Relaxed structures from a DFT study of C on Si's site near the interface of SiO2 on the polar faces of 4H-SiC (model 3)

They can include metastable forms and reference structures, such as a clean host or a free molecule. Learned potentials proposed many of the starting structures, and made any amorphous part.

A periodic cell (C92H8O62Si118, charge -1, net moment 1 μB), relaxed in r2SCAN:
280
Lattice="11.0972 0 0 -0.4268 11.089 0 -0.2774 0.1456 26.3739" pbc="T T T"
C 4.123 4.497 0.61
C 3.269 7.464 0.616
C 0.034 0.059 0.744
C 8.028 0.804 0.678
C 5.006 1.554 0.749
C 7.143 3.772 0.679
C 1.157 5.221 0.745
C 5.5 9.654 0.685
C 1.959 2.186 0.762
C 10.163 3.028 0.772
C 9.299 5.974 0.784
C 6.311 6.716 0.754
C 0.331 8.176 0.783
C 8.505 8.991 0.815
C 2.41 10.407 0.839
Si 9.777 1.277 1.282
Si 6.729 2.042 1.321
Si 3.683 2.788 1.29
Si 8.863 4.25 1.327
Si 5.854 4.988 1.304
Si 2.859 5.702 1.306
Si 8.029 7.21 1.337
Si 5.005 7.941 1.306
Si 4.178 10.898 1.292
Si 0.772 3.512 1.388
Si -0.103 6.459 1.362
Si 2.027 8.65 1.377
Si 10.227 9.45 1.401
Si 7.17 10.194 1.371
Si 1.623 0.542 1.62
C 9.748 1.305 3.2
C 6.7 2.042 3.203
C 3.581 2.901 3.243
C 8.891 4.238 3.215
C 5.873 4.987 3.189
C -0.098 6.464 3.242
C 8.017 7.221 3.22
C 4.984 7.925 3.196
C 7.16 10.173 3.238
C 4.151 10.919 3.2
C 0.943 3.554 3.299
C 2.842 5.545 3.254
C 2.045 8.629 3.257
C 10.176 9.428 3.275
C 1.612 0.528 3.405
Si 6.291 0.312 3.849
Si 8.437 2.523 3.84
Si 5.398 3.29 3.833
C 2.457 3.998 3.828
Si 7.595 5.478 3.839
Si 4.565 6.174 3.843
Si 6.716 8.428 3.847
Si 3.312 1.091 3.898
Si 0.358 1.816 3.916
Si 10.62 4.742 3.871
Si 1.611 6.892 3.881
Si 9.726 7.699 3.877
Si 3.733 9.174 3.862
Si 0.77 9.868 3.944
Si 8.888 10.666 3.872
C 2.464 4 5.537
C 6.299 0.301 5.734
C 8.439 2.517 5.73
C 5.447 3.265 5.717
C 7.582 5.478 5.728
C 4.595 6.216 5.726
C 6.722 8.43 5.734
C 3.74 9.174 5.75
C 3.326 1.045 5.769
C 0.325 1.784 5.782
C 10.575 4.746 5.751
C 1.608 6.951 5.761
C 9.721 7.697 5.762
C 0.764 9.899 5.809
C 8.872 10.652 5.757
Si 3.732 2.789 6.322
Si 0.775 3.52 6.338
Si 2.887 5.705 6.327
Si 1.613 0.551 6.408
Si 9.717 1.289 6.382
Si 6.725 2.029 6.351
Si 8.868 4.247 6.359
Si 5.872 4.987 6.357
Si -0.095 6.467 6.396
Si 8.01 7.202 6.371
Si 5.016 7.936 6.37
Si 2.042 8.667 6.409
Si 10.147 9.417 6.409
Si 7.156 10.153 6.365
Si 4.171 10.896 6.381
C 6.722 2.027 8.225
C 3.725 2.788 8.214
C 0.777 3.519 8.238
C 8.875 4.252 8.232
C 5.869 4.988 8.232
C 2.884 5.709 8.231
C 8.016 7.205 8.248
C 7.156 10.146 8.241
C 1.609 0.553 8.29
C 9.721 1.286 8.25
C -0.089 6.476 8.276
C 5.013 7.933 8.251
C 2.038 8.672 8.29
C 10.151 9.422 8.288
C 4.163 10.893 8.254
Si 7.161 3.76 8.847
Si 10.992 0.06 8.928
Si 8.01 0.787 8.857
Si 4.999 1.544 8.856
Si 2.043 2.287 8.908
Si 10.153 3.012 8.871
Si 4.159 4.491 8.887
Si 1.186 5.238 8.905
Si 9.301 5.979 8.892
Si 6.311 6.711 8.878
Si 3.308 7.43 8.909
Si 0.33 8.197 8.946
Si 8.447 8.926 8.911
Si 5.447 9.659 8.881
Si 2.46 10.4 8.916
C 8.004 0.776 10.719
C 4.989 1.538 10.735
C 7.165 3.761 10.704
C 6.319 6.713 10.747
C -0.11 0.069 10.827
C 2.046 2.291 10.811
C 10.148 3.005 10.752
C 4.156 4.493 10.782
C 1.179 5.242 10.801
C 9.316 5.982 10.769
C 3.299 7.429 10.818
C 8.46 8.923 10.797
C 5.444 9.651 10.758
C 2.455 10.404 10.804
C 0.336 8.21 10.859
Si 6.721 2.026 11.276
Si 1.606 0.562 11.434
Si 9.669 1.297 11.423
Si 0.74 3.518 11.412
Si 8.871 4.254 11.359
Si 5.889 4.986 11.355
Si 8.028 7.181 11.433
Si 5.027 7.916 11.39
Si 7.161 10.144 11.375
Si 4.172 10.892 11.383
Si 3.76 2.782 11.468
Si 2.875 5.699 11.476
Si -0.09 6.477 11.466
Si 2.05 8.693 11.491
Si 10.146 9.442 11.508
C 6.711 1.992 13.071
C 8.895 4.255 13.183
C 5.869 4.98 13.171
C 7.141 10.123 13.243
C 1.608 0.588 13.316
C 9.618 1.296 13.334
C 0.713 3.52 13.288
C 8.038 7.164 13.292
C 5.029 7.885 13.259
C 4.188 10.881 13.263
C 3.786 2.776 13.431
C 2.862 5.679 13.43
C -0.066 6.49 13.38
C 2.082 8.718 13.43
C 10.161 9.467 13.47
Si 6.324 0.336 13.755
Si 0.235 1.797 13.831
Si 6.757 8.358 13.812
Si 3.361 1.026 13.904
Si 8.263 2.639 13.893
Si 5.66 3.278 13.925
Si 10.51 4.76 13.89
Si 4.638 6.137 13.863
Si 2.393 3.911 14.031
Si 1.643 6.99 14.035
Si 9.693 7.688 13.987
Si 3.859 9.159 13.959
Si 8.781 10.667 13.979
Si 7.542 5.283 14.051
Si 0.805 9.993 14.058
C 7.126 3.569 15.149
O 6.419 0.502 15.379
O 0.097 1.865 15.449
O 6.711 8.279 15.444
O 3.425 0.842 15.532
O 10.29 4.825 15.535
O 4.793 5.957 15.485
H 9.667 7.643 15.472
O 4.22 9.137 15.599
O 8.461 10.69 15.62
O 2.063 3.632 15.675
O 1.758 7.17 15.684
O 1.018 10.238 15.711
H 7.153 3.632 16.229
Si 7.106 11.095 16.434
Si 1.022 2.644 16.513
Si 5.562 8.747 16.476
Si 2.404 0.163 16.582
Si 10.54 4.873 17.118
Si 4.713 6.058 17.076
Si 1.867 6.754 17.241
O 1.71 1.439 17.334
O 6.312 9.943 17.284
O 7.898 1.189 17.461
O 0.024 3.416 17.532
O 3.188 5.894 17.543
O 5.237 7.538 17.505
O 0.607 5.861 17.569
O 5.516 4.866 17.8
O 2.73 10.532 17.811
O 9.337 5.476 18.037
O 1.823 7.876 18.413
Si 7.597 1.655 18.95
O 7.037 3.169 19.021
Si 5.729 4.102 19.199
Si 9.637 6.266 19.444
O 10.51 7.652 19.442
Si 2.585 10.533 19.419
O 4.469 3.176 19.632
O 6.526 0.673 19.693
Si 0.914 8.226 19.718
O 8.99 1.596 19.782
O 1.159 9.839 19.846
O 3.831 9.614 19.93
O 8.185 6.673 20.015
O 3.072 0.938 20.066
O 5.987 5.213 20.347
O 10.431 5.18 20.374
O 5.885 7.871 20.516
Si 3.851 2.181 20.76
Si 6.778 6.551 20.784
Si 4.779 8.931 21.045
O 1.37 7.631 21.172
Si 6.278 0.598 21.303
Si 9.047 1.69 21.386
O 5.029 1.546 21.68
O 2.924 3.047 21.759
O 9.407 3.189 21.828
Si 10.356 4.492 21.829
O 5.58 10.158 21.764
O 10.127 0.667 22.009
O 7.604 1.229 21.99
O 2.788 5.695 22.102
O 3.824 8.121 22.061
Si 2.472 7.275 22.304
O 7.111 6.389 22.368
O 0.692 4.128 22.457
Si 2.295 4.247 22.631
O 9.648 5.557 22.797
O 8.739 9.644 23.257
Si 8.254 6.002 23.431
Si 9.498 11.067 23.449
O 2.016 7.589 23.869
O -0.129 11.034 24.117
O 2.706 4.181 24.214
O 8.66 7.287 24.306
Si 8.052 8.751 24.421
O 9.023 0.833 24.472
O 7.761 4.921 24.498
O 6.445 8.632 24.523
O 5.277 4.125 24.619
O 7.145 2.437 24.664
O 3.952 9.1 24.712
O 5.946 11.114 24.681
O 4.077 6.396 24.765
Si 3.913 4.814 25.119
Si 3.162 7.715 25.069
Si 7.587 0.999 25.2
Si 6.76 3.882 25.203
Si 5.376 9.68 25.206
Si 0.822 0.4 25.568
O 1.368 1.973 25.713
O 8.538 9.447 25.788
O 1.741 10.548 25.787
H 4.692 1.725 26.023
H 0.835 5.345 26.02
H 6.049 6.861 26.033
H 9.978 3.215 26.051
H 9.055 6.129 26.07
H 0.056 8.336 26.059

A periodic cell (C92H8O62Si118, charge -2), relaxed in r2SCAN:
280
Lattice="11.0972 0 0 -0.4268 11.089 0 -0.2774 0.1456 26.3739" pbc="T T T"
C 4.119 4.498 0.61
C 3.265 7.467 0.612
C 0.03 0.059 0.747
C 8.025 0.804 0.679
C 7.136 3.774 0.684
C 1.156 5.222 0.746
C 5.497 9.652 0.686
C 5 1.556 0.752
C 1.955 2.19 0.759
C 10.159 3.027 0.774
C 9.295 5.974 0.787
C 6.307 6.719 0.755
C 0.326 8.179 0.787
C 8.501 8.993 0.821
C 2.407 10.411 0.842
Si 9.773 1.278 1.288
Si 6.726 2.038 1.331
Si 3.676 2.791 1.286
Si 8.861 4.249 1.334
Si 5.844 4.995 1.311
Si 2.859 5.705 1.312
Si 8.024 7.212 1.338
Si 5 7.94 1.312
Si 4.179 10.897 1.3
Si 0.768 3.514 1.393
Si -0.104 6.458 1.368
Si 2.026 8.651 1.381
Si 10.222 9.453 1.407
Si 7.164 10.197 1.379
Si 1.617 0.548 1.624
C 9.746 1.306 3.207
C 6.7 2.041 3.207
C 3.577 2.902 3.241
C 8.89 4.238 3.218
C 5.87 4.984 3.192
C -0.1 6.463 3.245
C 8.015 7.219 3.222
C 4.985 7.924 3.204
C 7.16 10.171 3.245
C 4.149 10.917 3.203
C 0.943 3.553 3.304
C 2.838 5.541 3.261
C 2.045 8.627 3.259
C 10.175 9.429 3.277
C 1.612 0.529 3.408
Si 6.288 0.312 3.846
Si 8.433 2.524 3.84
Si 5.399 3.283 3.836
C 2.454 3.997 3.83
Si 7.594 5.472 3.841
Si 4.565 6.172 3.838
Si 3.318 1.088 3.9
Si 0.357 1.814 3.915
Si 10.618 4.741 3.867
Si 1.609 6.892 3.878
Si 9.726 7.697 3.878
Si 6.715 8.427 3.85
Si 3.732 9.176 3.86
Si 0.774 9.865 3.945
Si 8.887 10.665 3.873
C 2.469 3.994 5.538
C 6.305 0.294 5.738
C 8.444 2.511 5.734
C 5.451 3.259 5.722
C 7.587 5.475 5.732
C 4.6 6.211 5.728
C 6.729 8.424 5.74
C 3.332 1.039 5.772
C 0.33 1.778 5.785
C 10.579 4.741 5.752
C 1.613 6.946 5.762
C 9.725 7.692 5.766
C 3.746 9.168 5.753
C 0.769 9.894 5.811
C 8.877 10.646 5.762
Si 3.737 2.781 6.321
Si 0.78 3.515 6.335
Si 2.891 5.7 6.324
Si 1.619 0.544 6.407
Si 9.721 1.283 6.383
Si 6.729 2.024 6.35
Si 8.87 4.242 6.358
Si 5.877 4.981 6.356
Si -0.091 6.463 6.394
Si 8.015 7.198 6.372
Si 5.021 7.931 6.369
Si 2.047 8.664 6.408
Si 10.151 9.411 6.409
Si 7.161 10.148 6.368
Si 4.175 10.891 6.381
C 6.724 2.022 8.23
C 3.726 2.783 8.221
C 0.779 3.516 8.238
C 8.877 4.248 8.236
C 5.87 4.985 8.238
C 2.885 5.706 8.232
C 1.61 0.548 8.293
C 9.721 1.281 8.256
C -0.088 6.473 8.279
C 8.018 7.203 8.255
C 5.015 7.93 8.256
C 2.041 8.668 8.294
C 10.152 9.418 8.295
C 7.16 10.142 8.252
C 4.165 10.891 8.261
Si 7.162 3.754 8.843
Si 10.994 0.056 8.93
Si 8.01 0.784 8.864
Si 5.003 1.542 8.861
Si 2.041 2.281 8.906
Si 10.157 3.007 8.866
Si 4.158 4.488 8.885
Si 1.188 5.235 8.902
Si 9.303 5.977 8.889
Si 6.311 6.709 8.878
Si 3.31 7.428 8.909
Si 0.333 8.194 8.944
Si 8.449 8.922 8.919
Si 5.448 9.657 8.884
Si 2.462 10.398 8.914
C 8.003 0.776 10.733
C 4.994 1.54 10.749
C 10.152 3.001 10.748
C 7.164 3.759 10.704
C -0.109 0.064 10.831
C 2.042 2.287 10.808
C 4.152 4.492 10.782
C 1.18 5.241 10.803
C 9.317 5.984 10.772
C 6.317 6.712 10.754
C 3.3 7.429 10.822
C 8.459 8.915 10.817
C 5.445 9.65 10.766
C 2.457 10.404 10.808
C 0.337 8.21 10.863
Si 6.723 2.029 11.297
Si 8.878 4.248 11.337
Si 5.882 4.983 11.34
Si 1.606 0.561 11.432
Si 9.674 1.293 11.424
Si 0.741 3.514 11.409
Si 8.023 7.172 11.438
Si 5.026 7.916 11.392
Si 7.159 10.144 11.386
Si 4.175 10.894 11.389
Si 3.755 2.781 11.467
Si 2.877 5.698 11.475
Si -0.087 6.476 11.463
Si 2.052 8.692 11.488
Si 10.147 9.441 11.51
C 6.72 2.005 13.101
C 8.904 4.254 13.156
C 5.868 4.981 13.153
C 1.612 0.584 13.318
C 9.625 1.295 13.336
C 0.715 3.518 13.29
C 8.032 7.134 13.335
C 5.029 7.889 13.266
C 7.144 10.118 13.258
C 4.191 10.885 13.273
C 3.783 2.78 13.427
C 2.864 5.678 13.436
C -0.061 6.49 13.382
C 2.085 8.717 13.431
C 10.161 9.46 13.479
Si 6.326 0.341 13.763
Si 0.242 1.793 13.826
Si 6.751 8.359 13.824
Si 3.363 1.03 13.905
Si 8.282 2.654 13.908
Si 10.517 4.759 13.88
Si 4.638 6.14 13.855
Si 5.654 3.294 13.95
Si 2.393 3.911 14.028
Si 7.548 5.273 13.972
Si 1.647 6.99 14.033
Si 9.707 7.682 14.004
Si 3.86 9.164 13.962
Si 8.785 10.668 13.983
Si 0.809 9.991 14.059
C 7.169 3.692 15.148
O 6.427 0.518 15.391
O 0.109 1.853 15.448
O 3.424 0.852 15.537
O 10.281 4.832 15.526
O 4.819 5.97 15.481
H 9.688 7.637 15.49
O 6.711 8.271 15.459
O 4.222 9.142 15.606
O 8.467 10.685 15.63
O 2.062 3.633 15.678
O 1.757 7.173 15.685
O 1.021 10.236 15.716
H 7.178 3.7 16.231
Si 7.112 11.097 16.438
Si 1.024 2.64 16.51
Si 5.559 8.75 16.484
Si 2.405 0.167 16.582
Si 10.539 4.871 17.108
Si 4.717 6.059 17.07
Si 1.868 6.749 17.237
O 1.709 1.439 17.342
O 6.314 9.946 17.289
O 7.903 1.192 17.467
O 0.017 3.412 17.522
O 3.191 5.887 17.529
O 5.231 7.54 17.514
O 0.61 5.853 17.566
O 5.519 4.87 17.8
O 2.733 10.534 17.81
O 9.339 5.477 18.031
O 1.828 7.866 18.416
Si 7.598 1.657 18.955
O 7.039 3.172 19.022
Si 5.729 4.104 19.198
Si 9.638 6.263 19.441
O 10.513 7.648 19.439
Si 2.586 10.533 19.417
O 4.47 3.176 19.628
O 6.523 0.678 19.694
Si 0.918 8.221 19.718
O 8.99 1.596 19.788
O 1.161 9.835 19.839
O 3.833 9.616 19.928
O 8.184 6.671 20.007
O 3.07 0.938 20.064
O 5.984 5.215 20.346
O 10.426 5.177 20.372
O 5.889 7.874 20.512
Si 3.847 2.183 20.759
Si 6.779 6.552 20.784
Si 4.781 8.931 21.044
O 1.371 7.632 21.173
Si 6.275 0.602 21.305
Si 9.047 1.688 21.394
O 5.023 1.547 21.678
O 2.918 3.051 21.75
O 9.408 3.189 21.828
Si 10.354 4.493 21.832
O 5.58 10.16 21.759
O 10.12 0.661 22.013
O 7.597 1.238 21.988
O 2.785 5.695 22.094
O 3.825 8.118 22.053
Si 2.472 7.275 22.31
O 7.112 6.388 22.364
O 0.691 4.131 22.454
Si 2.295 4.25 22.634
O 9.642 5.559 22.793
O 8.732 9.643 23.258
Si 8.249 6.001 23.438
Si 9.491 11.064 23.459
O 2.015 7.594 23.866
O -0.135 11.035 24.122
O 2.707 4.18 24.21
O 8.656 7.29 24.301
Si 8.044 8.752 24.427
O 9.009 0.838 24.464
O 7.754 4.916 24.494
O 6.437 8.631 24.516
O 5.274 4.13 24.613
O 7.135 2.437 24.666
O 3.95 9.1 24.702
O 5.941 11.112 24.677
O 4.066 6.396 24.754
Si 3.911 4.815 25.128
Si 3.16 7.718 25.079
Si 7.577 1 25.209
Si 6.752 3.881 25.214
Si 5.371 9.679 25.214
Si 0.817 0.401 25.578
O 1.353 1.977 25.707
O 8.527 9.453 25.789
O 1.739 10.553 25.785
H 4.687 1.725 26.026
H 0.833 5.346 26.022
H 6.047 6.863 26.034
H 9.976 3.213 26.053
H 9.053 6.128 26.073
H 0.049 8.339 26.063

A periodic cell (C92H8O62Si118, charge -2), relaxed in r2SCAN:
280
Lattice="11.0972 0 0 -0.4268 11.089 0 -0.2774 0.1456 26.3739" pbc="T T T"
C 3.278 7.543 0.546
C 4.122 4.542 0.612
C 8.032 0.836 0.686
C 7.149 3.8 0.692
C 5.507 9.693 0.67
C 0.034 0.085 0.752
C 5 1.59 0.77
C 1.961 2.221 0.79
C 10.177 3.051 0.806
C 1.175 5.25 0.755
C 9.306 5.995 0.796
C 6.313 6.743 0.758
C 0.336 8.201 0.796
C 8.512 9.017 0.828
C 2.415 10.449 0.84
Si 9.784 1.301 1.314
Si 6.721 2.071 1.339
Si 3.679 2.833 1.333
Si 8.874 4.269 1.348
Si 5.844 5.013 1.319
Si 2.876 5.798 1.311
Si 8.032 7.229 1.345
Si 5.007 7.981 1.299
Si 4.176 10.932 1.313
Si 0.788 3.549 1.442
Si -0.086 6.474 1.376
Si 2.038 8.692 1.375
Si 10.235 9.473 1.416
Si 7.173 10.223 1.375
Si 1.627 0.569 1.638
C 2.938 5.912 3.1
C 9.731 1.292 3.226
C 6.689 2.061 3.221
C 8.9 4.246 3.237
C 5.868 5.005 3.199
C 8.024 7.231 3.23
C 5.042 7.991 3.193
C 7.167 10.195 3.245
C 4.148 10.918 3.218
C 3.572 2.834 3.269
C 0.901 3.49 3.336
C -0.082 6.477 3.253
C 2.03 8.709 3.26
C 10.165 9.434 3.29
C 1.584 0.515 3.41
Si 6.275 0.32 3.844
Si 8.435 2.522 3.84
Si 5.35 3.303 3.827
Si 7.588 5.481 3.832
Si 4.552 6.244 3.778
Si 1.662 6.942 3.815
Si 6.729 8.457 3.835
Si 3.741 9.191 3.843
Si 3.26 1.113 3.921
Si 0.378 1.813 3.942
Si 10.66 4.736 3.869
Si 9.738 7.697 3.869
Si 0.762 9.888 3.934
Si 8.88 10.673 3.871
C 2.279 3.278 4.104
C 2.424 3.848 5.573
C 6.294 0.288 5.748
C 8.43 2.506 5.746
C 5.424 3.25 5.732
C 7.578 5.468 5.736
C 4.589 6.204 5.697
C 1.61 6.938 5.732
C 6.719 8.421 5.74
C 3.323 1 5.799
C 0.298 1.749 5.815
C 10.582 4.726 5.768
C 9.718 7.684 5.769
C 3.739 9.155 5.753
C 0.755 9.881 5.82
C 8.859 10.633 5.772
Si 2.871 5.649 6.227
Si 6.711 2.02 6.339
Si 8.868 4.237 6.344
Si 5.854 4.978 6.326
Si 5.005 7.911 6.344
Si 1.603 0.531 6.405
Si 9.7 1.267 6.382
Si 3.718 2.732 6.356
Si 0.757 3.469 6.372
Si -0.084 6.453 6.365
Si 8.006 7.192 6.354
Si 2.04 8.641 6.383
Si 10.14 9.402 6.4
Si 7.148 10.138 6.361
Si 4.166 10.868 6.376
C 6.714 2.005 8.236
C 8.869 4.234 8.24
C 5.86 4.971 8.23
C 2.874 5.679 8.204
C 1.599 0.53 8.311
C 9.705 1.262 8.271
C 3.726 2.752 8.253
C 0.759 3.492 8.276
C -0.09 6.46 8.274
C 8.011 7.188 8.252
C 5.007 7.912 8.251
C 2.033 8.652 8.291
C 10.14 9.403 8.306
C 7.15 10.124 8.262
C 4.161 10.869 8.272
Si 7.15 3.74 8.825
Si 7.999 0.766 8.859
Si 4.998 1.518 8.862
Si 2.036 2.262 8.91
Si 10.142 2.987 8.867
Si 4.144 4.472 8.858
Si 1.184 5.218 8.883
Si 9.3 5.965 8.868
Si 6.303 6.694 8.854
Si 3.299 7.398 8.877
Si 0.328 8.178 8.93
Si 8.438 8.9 8.911
Si 5.438 9.634 8.876
Si 2.455 10.377 8.908
Si 10.556 11.129 8.927
C 7.995 0.753 10.741
C 7.156 3.739 10.7
C 6.314 6.699 10.745
C 4.989 1.518 10.757
C 2.039 2.27 10.831
C 10.143 2.977 10.757
C 4.14 4.475 10.771
C 1.173 5.225 10.804
C 9.314 5.968 10.766
C 3.294 7.41 10.816
C 8.45 8.89 10.838
C 5.438 9.631 10.772
C 2.451 10.387 10.814
C 10.55 11.137 10.849
C 0.332 8.194 10.865
Si 6.715 2.007 11.279
Si 8.875 4.232 11.305
Si 5.868 4.97 11.297
Si 1.602 0.541 11.435
Si 9.661 1.277 11.422
Si 0.735 3.501 11.403
Si 8.019 7.143 11.428
Si 5.016 7.9 11.378
Si 7.148 10.122 11.385
Si 4.166 10.874 11.384
Si 3.755 2.766 11.453
Si 2.868 5.685 11.457
Si -0.089 6.462 11.451
Si 2.047 8.676 11.478
Si 10.145 9.421 11.51
C 6.711 1.988 13.096
C 8.902 4.244 13.135
C 5.851 4.976 13.121
C 1.603 0.577 13.327
C 0.705 3.508 13.294
C 5.023 7.87 13.263
C 7.135 10.1 13.268
C 4.186 10.872 13.277
C 9.608 1.289 13.358
C 3.788 2.773 13.448
C 2.861 5.665 13.434
C -0.066 6.476 13.384
C 8.023 7.099 13.366
C 2.078 8.708 13.428
C 10.151 9.449 13.488
Si 6.318 0.324 13.771
Si 0.235 1.785 13.841
Si 6.735 8.342 13.841
Si 3.358 1.016 13.912
Si 8.279 2.644 13.859
Si 5.642 3.291 13.887
Si 10.51 4.749 13.884
Si 7.531 5.256 13.878
Si 4.628 6.129 13.856
Si 2.385 3.906 14.036
Si 1.647 6.983 14.028
Si 9.712 7.671 14.015
Si 3.85 9.15 13.958
Si 8.774 10.651 14.001
Si 0.806 9.981 14.067
C 7.158 3.721 15.111
O 6.436 0.546 15.394
O 3.424 0.848 15.541
O 0.089 1.856 15.459
O 10.216 4.82 15.524
O 4.848 5.936 15.475
H 9.699 7.633 15.5
O 6.698 8.245 15.473
O 4.217 9.134 15.6
O 8.451 10.672 15.643
O 2.049 3.63 15.68
O 1.77 7.18 15.674
O 1.023 10.231 15.721
H 7.164 3.715 16.197
Si 1.014 2.638 16.52
Si 5.541 8.739 16.492
Si 7.1 11.096 16.455
Si 2.406 0.162 16.591
Si 10.519 4.874 17.107
Si 4.71 6.039 17.069
Si 1.868 6.747 17.226
O 1.703 1.436 17.341
O 6.291 9.943 17.285
O 7.899 1.192 17.473
O 0.006 3.419 17.52
O 0.597 5.861 17.517
O 3.178 5.859 17.496
O 5.206 7.526 17.511
O 5.517 4.855 17.794
O 2.75 10.539 17.808
O 9.332 5.486 18.034
O 1.841 7.856 18.404
Si 7.604 1.664 18.969
O 7.049 3.182 19.012
Si 5.738 4.108 19.208
Si 9.649 6.271 19.449
O 10.526 7.655 19.413
Si 2.603 10.541 19.421
O 4.481 3.18 19.636
O 6.523 0.689 19.698
Si 0.931 8.226 19.709
O 8.999 1.601 19.787
O 1.173 9.84 19.815
O 3.853 9.628 19.918
O 8.199 6.683 20.011
O 3.077 0.949 20.056
O 5.995 5.236 20.332
O 10.452 5.186 20.361
O 5.916 7.893 20.494
Si 3.849 2.192 20.771
Si 6.792 6.567 20.792
Si 4.8 8.939 21.039
O 1.382 7.641 21.155
Si 6.281 0.612 21.316
Si 9.057 1.706 21.398
O 5.023 1.549 21.684
O 2.916 3.063 21.747
O 9.408 3.215 21.807
Si 10.366 4.51 21.832
O 5.595 10.167 21.756
O 10.131 0.687 22.017
O 7.602 1.263 21.981
O 3.843 8.106 22.018
O 2.775 5.704 22.08
Si 2.481 7.286 22.303
O 7.116 6.397 22.366
O 0.696 4.136 22.459
Si 2.302 4.263 22.647
O 9.647 5.591 22.767
O 8.758 9.677 23.268
Si 8.262 6.023 23.443
Si 9.509 11.102 23.476
O 2.023 7.649 23.836
O -0.115 11.092 24.125
O 2.731 4.201 24.209
O 8.673 7.318 24.287
Si 8.064 8.781 24.433
O 9.02 0.884 24.464
O 7.786 4.932 24.496
O 6.459 8.663 24.512
O 5.295 4.196 24.615
O 3.982 9.154 24.634
O 7.132 2.47 24.665
O 4.059 6.44 24.724
O 5.972 11.145 24.658
Si 3.922 4.865 25.139
Si 3.177 7.785 25.051
Si 7.589 1.039 25.217
Si 6.763 3.914 25.225
Si 5.387 9.72 25.198
Si 0.83 0.447 25.592
O 1.363 2.021 25.732
O 8.548 9.469 25.796
O 1.754 10.599 25.781
H 4.679 1.758 26.045
H 0.832 5.347 26.032
H 6.052 6.877 26.037
H 10.003 3.229 26.085
H 9.066 6.135 26.082
H 0.055 8.356 26.072
